gaseous Cr(CO)5(OH2), name: aquapentacarbonylchromium by ωB97X-D3(BJ) => vibrational zero-point energy 1.834 eV